Simulation summary

At the r2SCAN+rVV10 level, Ce2K2Se6Sn (space group C2/m, monoclinic) shows an electric field gradient Vzz at K of -1.10 ×10²¹ V/m², a K quadrupolar asymmetry parameter ηQ of 0.45, an absolute value of the nuclear quadrupole coupling constant of potassium of 1.60 MHz, a highest pure quadrupole resonance frequency of potassium of 0.827 MHz, an electric field gradient Vzz at Sn of -2.29 ×10²¹ V/m² and a Sn quadrupolar asymmetry parameter ηQ of 0.24.
At the HSE level, K3USi2O8 (space group P-3m1) shows a calculated minimum direct band gap of 4.03 eV.